DFT results

compound & symmetry & case & theory & remark & result \\
\hline
Hf₂MoFe₃ & R3̄m & Mo_Fe×, 24-atom host supercell & r2SCAN meta-GGA & not the ground state & density of states within about 0.4 eV of the Fermi level 0.684 states/eV per atom; spin polarisation near the Fermi level 18.67 %; net spin moment of the cell 19.66 μB; largest spin moment on one atom 2.404 μB \\
ScTi₃ & Pmmn & Va_Ti× (site 1 of 2), 32-atom host supercell & r²SCAN+D3(BJ)-ATM & - & density of states within about 0.4 eV of the Fermi level 1.221 states/eV per atom \\
BaNiGe & Pnma & (010) surface, 4.2 Å film & vdW-DF2 & - & computed smallest direct gap 0.170 eV \\
CaPtSiGe₂ & I4mm & La_Ca, 10% La substitution & OFR2 & - & density of states within about 0.4 eV of the Fermi level 0.330 states/eV per atom \\